Calculations on initially bare cubic TaN(100), after replacing 7.8 N per nm² by 2 O each (cell area 0.77 nm²) with rev-vdW-DF2//r²SCAN+rVV10 (remark: a rebuilt layer, which a real surface needn't reach; r2SCAN+rVV10's magnetism here may be an artefact; the slab may be too thin; the starting surface has a lower form) yield a work function Φ of 5.07 eV and a work function shift with respect to the unmodified surface of 1.56 eV. Calculations on an adlayer of atomic O on Al-terminated NiAl(100) (1.0 nm² cell) with rev-vdW-DF2 (remark: the surface itself rearranges; may be far too high, as forms that rebuild the surface were set aside) yield a WF at 8.0 per nm² of 4.51 eV and an adsorbate Bader charge, averaged over the adlayer, at 8.0 adsorbates/nm² of -1.72 e.